Computed values

## Nb₂InC MAX phase
WC results
electronic DOS in a window of about ±0.2 eV centered on the Fermi energy: 0.455 states/eV per atom

## tetragonal IrPt₃ [No. 123], strained +3.6% in shear between [100] and [001]
rev-vdW-DF2 results
electronic DOS in a window of about ±0.2 eV centered on the Fermi energy: 1.635 states/eV per atom
E_strained − E_unstrained: 7.274 meV atom⁻¹
shear stress τ: 4.296 GPa

## Ba2CeMoO6 [P4/mmm]
DFT (PBEsol) results
electronic DOS in a window of about ±0.2 eV centered on the Fermi energy: 0.325 states/eV per atom

## rhombohedral CuSbS₂ [No. 160]
rVV10 results
electronic DOS in a window of about ±0.2 eV centered on the Fermi energy: 0.562 states/eV per atom
average vF: 4.553 10⁵ m/s

## InSbPAs [Pmm2], +1.5% biaxial strain in the (010) plane
DFT (PBEsol) results
electronic DOS in a window of about ±0.2 eV centered on the Fermi energy: 0.262 states/eV per atom
E_strained − E_unstrained: 2.423 meV atom⁻¹
half-trace of the in-plane stress tensor (compression negative): 1.042 GPa

## PtCu4 [Immm], +2.4% biaxial strain in the (001) plane, other dimensions held
WC results
electronic DOS in a window of about ±0.2 eV centered on the Fermi energy: 0.354 states/eV per atom

## MoTaTe4 [P-6m2], at 3 GPa
PBE+D3(BJ) results
electronic DOS in a window of about ±0.2 eV centered on the Fermi energy: 0.580 states/eV per atom

## Ti₃S₅Se, free-standing 2D crystal
optB88-vdW results
remark: doubtful
electronic DOS in a window of about ±0.2 eV centered on the Fermi energy: 0.180 states/eV per atom